Computed values

skutterudite Co<sub>2</sub>Sn<sub>3</sub>Se<sub>3</sub> | HSE | calculated electronic band gap 0.9 eV
rhombohedral Li<sub>4</sub>SmY<sub>3</sub>S<sub>8</sub> [R-3m] | r²SCAN | formation enthalpy -2.1 eV atom⁻¹
orthorhombic C<sub>8</sub>H<sub>6</sub>IN<sub>3</sub> [Pna2<sub>1</sub>] | r2SCAN+rVV10 | ΔE<sub>hull</sub> 351 meV per atom | cohesive energy E<sub>c</sub> 4.96 eV atom⁻¹ | ρ<sub>calc</sub> 2.13 g cm⁻³ | formation energy with SOC 0.121 eV atom⁻¹
monoclinic Co<sub>2</sub>P<sub>2</sub>O<sub>7</sub>·2H<sub>2</sub>O [P2<sub>1</sub>/c] | r2SCAN+U shifted to the HSE06 gap | refractive index in the long-wavelength limit 1.65 | ion-clamped dielectric constant 2.72 | index of refraction at 589 nm 1.66 | long-wavelength birefringence 0.016 | 589 nm birefringence 0.017 | Abbe number V<sub>d</sub> 65
orthorhombic Ba<sub>2</sub>CdAsP [Cmc2<sub>1</sub>] | HSE | calculated minimum direct band gap 1.15 eV | calculated E<sub>g</sub> (with SOC) 1.13 eV
cubic Pt<sub>6</sub>CuGa [Fm-3m] | r²SCAN | formation enthalpy -0.3 eV atom⁻¹
monoclinic C<sub>9</sub>H<sub>19</sub>ClN<sub>2</sub>O<sub>2</sub>S<sub>2</sub>Si [Pc] | r2SCAN+rVV10 | shortest H–C bond length 1.09 Å | shortest C–O bond length 1.28 Å | shortest N–C bond length 1.31 Å | shortest C–S bond length 1.80 Å | shortest Si–O bond length 1.84 Å | shortest H–Cl bond length 2.41 Å
tetragonal Y<sub>3</sub>RhIr<sub>2</sub> [P4/mmm] | r²SCAN | σ<sub>abs</sub>/V for a small spherical nanoparticle in water at λ = 400–700 nm 25 μm²/μm³ | σ<sub>abs</sub>/V for a small spherical nanoparticle in water at λ = 700–1350 nm 4.5 μm²/μm³
TlPbMnCl6 [P1] | HSE | calculated electronic band gap 1.7 eV
triclinic C<sub>2</sub>H<sub>10</sub>K<sub>4</sub>N<sub>2</sub>OPbSe<sub>4</sub> [P-1] | r2SCAN+rVV10 | conduction-band effective mass 1.70 m_e
orthorhombic Rb<sub>2</sub>ZnCrS<sub>4</sub> [Fddd] | r2SCAN+rVV10 | average QTAIM atomic volume of Rb 28.9 Å³ | average QTAIM atomic volume of Zn 12.9 Å³ | average QTAIM atomic volume of Cr 10.3 Å³ | average QTAIM atomic volume of S 33.6 Å³
monoclinic SrIn<sub>2</sub>Sn [P2<sub>1</sub>/m] | r²SCAN | compression modulus 36 GPa
orthorhombic Ca<sub>2</sub>RhIrSi<sub>2</sub> [Ibam] | r²SCAN | mean ε2 over 800–2500 nm (interband only, no Drude term) 16
orthorhombic ZnSi<sub>2</sub>P<sub>3</sub> [Imm2] | r²SCAN | zinc 3d occupation number per atom 10 | Zn 3d-band center vs. E<sub>F</sub> (occupied states) -8.16 eV | silicon 3p occupation number per atom 2.5 | phosphorus 3p occupation number per atom 3.9 | P 3p-band center vs. E<sub>F</sub> (occupied states) -4.80 eV
orthorhombic NaNpCl<sub>4</sub> [Imma] | r2SCAN+rVV10 | DOS effective mass m<sub>d</sub>* of the conduction band 30 m_e | effective density of states at the conduction band edge at 300 K 4.1e+21 per cm³ | CB1–CB2 separation within the CBM spin channel 0.00 eV | hole density-of-states effective mass 21 m_e | effective density of states at the valence band edge at 300 K 2.5e+21 per cm³ | energy separation to the next valence band of the same spin 0.00 eV
triclinic C<sub>6</sub>H<sub>10</sub>N<sub>4</sub>O [P-1] | r2SCAN + spin-orbit coupling | spin splitting of the valence band 0.00 meV | spin-splitting coefficient α<sub>VB</sub> 0.00 eV Å | spin-orbit-induced spin splitting in the conduction band 0.00 meV | linear spin-splitting coefficient of the conduction band 0.00 eV Å
rhombohedral Tl<sub>2</sub>DyGaI<sub>6</sub> [R3] | r2SCAN+rVV10 | energy offset between the first and second valence bands 0.61 eV
orthorhombic AgSn<sub>5</sub> [Cmmm] | r²SCAN | average QTAIM atomic volume of Ag 21.7 Å³ | average QTAIM atomic volume of Sn 26.7 Å³
PdInSn3 [C2/m] | r²SCAN | σ<sub>abs</sub>/V for a small spherical nanoparticle in water at λ = 400–700 nm 9.3 μm²/μm³ | σ<sub>abs</sub>/V for a small spherical nanoparticle in water at λ = 700–1350 nm 2.3 μm²/μm³
monoclinic La<sub>4</sub>AgSe<sub>2</sub>S [P2/m] | r2SCAN+rVV10 | σ<sub>abs</sub>/V for a small spherical nanoparticle in water at λ = 400–700 nm 27 μm²/μm³ | σ<sub>abs</sub>/V for a small spherical nanoparticle in water at λ = 700–1350 nm 9.4 μm²/μm³
NaW7O17(PO4)2 [P1] | r2SCAN+U | average QTAIM atomic volume of Na 9.7 Å³ | average QTAIM atomic volume of W 9.1 Å³ | average QTAIM atomic volume of P 2.8 Å³ | average QTAIM atomic volume of O 15.0 Å³
L12 Mg<sub>3</sub>In | r²SCAN | average Mg Bader charge 1.13 e | average In Bader charge -3.38 e
Zr2NiGeSi [C2/m] | r²SCAN | σ<sub>abs</sub>/V for a small spherical nanoparticle in water at λ = 400–700 nm 13 μm²/μm³ | σ<sub>abs</sub>/V for a small spherical nanoparticle in water at λ = 700–1350 nm 5.0 μm²/μm³
monoclinic SrAg<sub>2</sub>FeF<sub>8</sub> [P2/m] | r2SCAN+U | B/G 2.39 | speed of sound (longitudinal) 3.64 km s⁻¹ | v<sub>t</sub> 1.89 km s⁻¹ | v<sub>m</sub> 2.11 km s⁻¹ | Debye temperature θ<sub>D</sub> 259 K | theoretical minimum κ<sub>L</sub> 0.70 W m-1 K-1